We ran DFT-r2SCAN on disodium ditungstate (space group #36) and found that its total magnetic moment per atom is 0.0 μB/atom.
We ran DFT-r2SCAN on TaPt5Al (space group #123) and found that its total magnetic moment per atom is 0.0 μB/atom.
We ran r2SCANh on Zn15Sn8GeSi8As32 (space group #81) and found that its total magnetic moment per atom is 0.0 μB/atom.
When Ba24HgHf5O34(O2) (space group #1) is calculated with r2SCAN0, the total magnetic moment per atom is 0.0 μB/atom.
We ran r2SCAN+rVV10 on Ba2YO3 (space group #164) and found that its total magnetic moment per atom is 0.0 μB/atom.
When BaSrLaAlO5 (space group #69) is calculated with DFT-HSE06, the total magnetic moment per atom is 0.0 μB/atom.
We ran DFT-r2SCAN on V6N7 (space group #187) (remark: the magnetic order is undecided) and found that its total magnetic moment per atom is 0.1 μB/atom.
We ran DFT-r2SCAN on ScPdSn (space group #216) and found that its total magnetic moment per atom is 0.0 μB/atom.
We ran DFT-r2SCAN on Fe3Co2Ge3 (space group #63) and found that its total magnetic moment per atom is 0.0 μB/atom.
When Sc8ON7 (space group #225) is calculated with DFT-r2SCAN, the total magnetic moment per atom is 0.0 μB/atom.
When Y5Ru3 (space group #130) is calculated with DFT-r2SCAN, the total magnetic moment per atom is 0.0 μB/atom.
When Zr5Pb4 (space group P63/mcm) is calculated with DFT-r2SCAN, the total magnetic moment per atom is 0.0 μB/atom.
We ran DFT-r2SCAN on NiV2O4 (space group #74) and found that its total magnetic moment per atom is 0.0 μB/atom.
When AuIn15Sn16O56 (space group #166) is calculated with DFT-r2SCAN, the total magnetic moment per atom is 0.0 μB/atom.
We ran r2SCAN+rVV10 on Y4O3(O2)3 (space group #10) and found that its total magnetic moment per atom is 0.0 μB/atom.
When Ca2GaSi3 (space group #44) is calculated with DFT-r2SCAN, the total magnetic moment per atom is 0.0 μB/atom.